DFT-r2SCAN run on InGaZnO4 with an amorphous structure, O atom (bonded to 1 Ga and 3 Zn; 3.87 Å from the defect) at interstitial H (charge -1; as a hydroxyl; nearest metals In at 2.6 Å, Zn at 2.6 Å, Ga at 2.7 Å, In at 2.7 Å and In at 2.7 Å) (remark: not checked against measurements; a learned potential made the glass; metals trap two of the electrons, and in HSE06 such forms are almost never as stable as charge +1; without the cell's charged background, about 0.2 eV higher per unit of positive charge; with the core hole its sign may differ) finished: initial-state O 1s binding-energy shift (relative to its element's mean in the defect-free film) = 0.79 eV, initial-state O 1s binding-energy shift (relative to the same atom without the defect) = 0.01 eV